DFT results

Task: estimate the HSE06 result for U2MgRb2Se6 (#12).
Answer: computed direct gap E_g^dir 2.05 eV